Experimentally, Si (diamond structure, Fd-3m) has a band gap of 1.1 eV (0 K). monoclinic silicon (Si) in No. 12 was studied in HSE06, where its theoretical band gap equals 1.16 eV. Sr2PbPuO6 in P21/c was studied in r2SCAN+U, where its theoretical band gap equals 1.14 eV. Within r2SCAN+rVV10, orthorhombic Ba2MgAsP in No. 36 is found to have a theoretical band gap of 1.25 eV. Within r2SCAN, orthorhombic K3PtHS2O6Cl2 in No. 36 is found to have a theoretical band gap of 3.59 eV. Within HSE06, monoclinic Cs2Ag2UTe4 in No. 12 is found to have a theoretical band gap of 1.17 eV. monoclinic KYFeCl6 in No. 5 was studied in HSE06, where its theoretical band gap equals 3.75 eV. triclinic C18H17N3O2 in No. 2 was studied in HSE06, where its theoretical band gap equals 3.21 eV. Cu2PtTe6 in P-31m was studied in HSE06, where its theoretical band gap equals 0.00 eV.